WC predicts that a neutral I vacancy in Cd4AsSe2I (I-42m) (32-atom cell, from the pure elements) (remark: doubtful: it includes the strain energy of another functional's geometry) has an E<sub>form</sub> of 2.91 eV.
PET-MAD-S 1.6 (machine-learned potential) predicts that neutral H at an interstitial site (H<sub>i</sub>) in B<sub>2</sub>VW<sub>2</sub> (P4/mbm, tetragonal) (30-atom cell, μ<sub>i</sub> = μ<sub>i</sub>(pure element)) has an E<sub>form</sub> of 0.78 eV.
r2SCAN+rVV10 predicts that a neutral missing Sc atom (VSc) (site 1 of 3) in Al<sub>4</sub>InN<sub>8</sub>Sc<sub>3</sub> (Cm, monoclinic) (32-atom cell, μ<sub>i</sub> = μ<sub>i</sub>(pure element)) (remark: doubtful: it includes the strain energy of another functional's geometry) has an E<sub>form</sub> of 9.18 eV.
r2SCAN gives a neutral missing B atom (VB) in Al<sub>3</sub>BN<sub>2</sub>P<sub>2</sub> (P-4m2, tetragonal) (64-atom cell, μ<sub>i</sub> = μ<sub>i</sub>(pure element)) an E<sub>form</sub> of 2.73 eV.
r2SCAN+D3(BJ) predicts that a neutral missing Hf atom (VHf) in 1T-hafnium ditelluride (supercell size: 27 atoms, chemical potential limit: Hf-rich) has an E<sub>form</sub> of 4.88 eV.
HSE06 predicts that a neutral Se vacancy (site 2 of 3) in Mg2Zn4Se3Te3 (Cm) (36-atom cell, from the pure elements) has an E<sub>form</sub> of 3.82 eV.
PET-OMat-S (machine-learned potential) predicts that a neutral Mn-on-Rh antisite defect (MnRh) (8-fold site) in Mg<sub>2</sub>MnRh<sub>3</sub> (P4/mmm, tetragonal) (24-atom cell, μ<sub>i</sub> = μ<sub>i</sub>(pure element)) has an E<sub>form</sub> of 1.09 eV.
r2SCAN predicts that a neutral missing H atom (VH) in H<sub>6</sub>IrK<sub>2</sub>Rb (Fm-3m, cubic) (30-atom cell, μ<sub>i</sub> = μ<sub>i</sub>(pure element)) has an E<sub>form</sub> of 1.51 eV.
MACE-MPA-0 (machine-learned potential) gives a neutral Se-on-Pt antisite defect (SePt) in sudovikovite (platinum diselenide) (supercell size: 27 atoms, chemical potential limit: Pt-rich) (remark: doubtful: it includes the strain energy of another functional's geometry) an E<sub>form</sub> of 2.47 eV.
HSE06 gives a neutral Hf-on-Zr antisite defect (HfZr) (site 2 of 2) in Hf<sub>3</sub>N<sub>6</sub>TaZr<sub>2</sub> (P3m1, trigonal) (48-atom cell, μ<sub>i</sub> = μ<sub>i</sub>(pure element)) (remark: doubtful: it includes the strain energy of another functional's geometry) an E<sub>form</sub> of 0.12 eV.
r2SCAN+D3(BJ) predicts that a neutral Sn-on-Sb antisite defect (SnSb) in BiSbSe<sub>5</sub>Sn<sub>2</sub> (Cm, monoclinic) (36-atom cell, μ<sub>i</sub> = μ<sub>i</sub>(pure element)) (remark: doubtful: it includes the strain energy of another functional's geometry) has an E<sub>form</sub> of -0.51 eV.
AM05 gives neutral C at an interstitial site (C<sub>i</sub>) in La<sub>3</sub>N<sub>2</sub>S (P-3m1, trigonal) (24-atom cell, μ<sub>i</sub> = μ<sub>i</sub>(pure element)) (remark: doubtful: it includes the strain energy of another functional's geometry) an E<sub>form</sub> of 0.84 eV.
PBEsol predicts that a neutral La vacancy in La2Pt4Al3Si (P-4m2) (30-atom cell, from the pure elements) has an E<sub>form</sub> of 4.34 eV.
r2SCAN+rVV10 predicts that a neutral Si-on-Mg antisite in MgNiSi (P4/nmm) (48-atom cell, from the pure elements) (remark: doubtful) has an E<sub>form</sub> of 1.03 eV.
LDA gives neutral O at an interstitial site (O<sub>i</sub>) in Sb<sub>4</sub>Se<sub>3</sub> (R-3m, rhombohedral) (supercell size: 28 atoms, chemical potential limit: Se-rich) (remark: doubtful: it includes the strain energy of another functional's geometry) an E<sub>form</sub> of -1.04 eV.
PBEsol predicts that a neutral missing Si atom (VSi) (site 2 of 3) in AgLa<sub>2</sub>Ni<sub>3</sub>Si<sub>4</sub> (P-4m2, tetragonal) (30-atom cell, μ<sub>i</sub> = μ<sub>i</sub>(pure element)) has an E<sub>form</sub> of 2.63 eV.
HSE06 predicts that a neutral Al-on-Ga antisite defect (AlGa) (site 3 of 4) in AlGa<sub>2</sub>PSb<sub>2</sub> (P1, triclinic) (36-atom cell, μ<sub>i</sub> = μ<sub>i</sub>(pure element)) (remark: doubtful: it includes the strain energy of another functional's geometry) has an E<sub>form</sub> of -0.25 eV.
r2SCAN+SOC predicts that a neutral missing Y atom (VY) (next to 2 Cu and 5 Pd) in CuPd<sub>3</sub>Y<sub>4</sub> (Pmm2, orthorhombic) (32-atom cell, μ<sub>i</sub> = μ<sub>i</sub>(pure element)) (remark: doubtful) has an E<sub>form</sub> of 3.14 eV.
PBEsol predicts that a neutral missing Al atom (VAl) (site 4 of 5) in Al<sub>7</sub>InN<sub>8</sub> (Cm, monoclinic) (32-atom cell, μ<sub>i</sub> = μ<sub>i</sub>(pure element)) (remark: doubtful) has an E<sub>form</sub> of 9.39 eV.
WC gives a neutral Sr vacancy (next to 6 Te) in Sr4SbTe3 (Pm-3m) (32-atom cell, from the pure elements) an E<sub>form</sub> of 6.05 eV.
HSE06 gives a neutral missing Mg atom (VMg) (next to 1 Hf, 5 Mg and 8 Ni) in HfMg<sub>3</sub>Ni<sub>4</sub> (P4/mmm, tetragonal) (32-atom cell, μ<sub>i</sub> = μ<sub>i</sub>(pure element)) (remark: doubtful: it includes the strain energy of another functional's geometry) an E<sub>form</sub> of 2.33 eV.
LDA predicts that a neutral missing Zn atom (VZn) (site 1 of 2) in AuCa<sub>5</sub>Zn<sub>4</sub> (P4/mmm, tetragonal) (40-atom cell, μ<sub>i</sub> = μ<sub>i</sub>(pure element)) (remark: doubtful: it includes the strain energy of another functional's geometry) has an E<sub>form</sub> of 0.72 eV.
MS0 gives a neutral Al vacancy (site 3 of 3) in AgAl6 (R-3m) (28-atom cell, Ag-rich) (remark: doubtful: it includes the strain energy of another functional's geometry) an E<sub>form</sub> of 0.77 eV.
r2SCAN gives a neutral Se interstitial in Y4TeSe2 (R-3m) (28-atom cell, from the pure elements) an E<sub>form</sub> of -3.58 eV.
PBEsol gives a neutral Sn-on-Pd antisite defect (SnPd) (site 3 of 5) in CrPd<sub>12</sub>Sn<sub>3</sub> (P4/mmm, tetragonal) (32-atom cell, μ<sub>i</sub> = μ<sub>i</sub>(pure element)) an E<sub>form</sub> of 1.23 eV.
r2SCAN gives a neutral missing B atom (VB) (next to 1 As and 3 Sb) in As<sub>3</sub>B<sub>5</sub>PSb (R3m, rhombohedral) (40-atom cell, μ<sub>i</sub> = μ<sub>i</sub>(pure element)) an E<sub>form</sub> of 0.36 eV.
PBEsol gives a neutral Ga-on-Mn antisite defect (GaMn) in CuGa<sub>2</sub>MnRh<sub>4</sub> (P4/mmm, tetragonal) (32-atom cell, μ<sub>i</sub> = μ<sub>i</sub>(pure element)) (remark: not the ground state) an E<sub>form</sub> of -1.19 eV.
MS0 predicts that a neutral missing Se atom (VSe) in Cd<sub>3</sub>S<sub>2</sub>Se (P6<sub>3</sub>mc, hexagonal) (36-atom cell, μ<sub>i</sub> = μ<sub>i</sub>(pure element)) (remark: doubtful: it includes the strain energy of another functional's geometry) has an E<sub>form</sub> of 2.74 eV.
HSE06 predicts that a neutral Ru vacancy in Sc3Ru3Ge2Si (P-62m) (27-atom cell, from the pure elements) (remark: doubtful: it includes the strain energy of another functional's geometry) has an E<sub>form</sub> of 3.10 eV.
vdW-DF-cx predicts that a neutral Ni vacancy (next to 3 P) in La2Ni2AsP (P-6m2) (24-atom cell, from the pure elements) (remark: doubtful: it includes the strain energy of another functional's geometry) has an E<sub>form</sub> of 1.01 eV.
PET-OMat-S (machine-learned potential) predicts that a neutral missing Y atom (VY) (next to 1 Ge, 2 P and 3 Te) in GeP<sub>3</sub>Te<sub>4</sub>Y<sub>8</sub> (R-3m, rhombohedral) (32-atom cell, μ<sub>i</sub> = μ<sub>i</sub>(pure element)) has an E<sub>form</sub> of 3.22 eV.
r2SCAN gives a neutral missing Ti atom (VTi) in a sheet of MnTe<sub>6</sub>Ti<sub>2</sub> (27-atom cell, μ<sub>i</sub> = μ<sub>i</sub>(pure element)) (remark: doubtful: it includes the strain energy of another functional's geometry) an E<sub>form</sub> of 3.77 eV.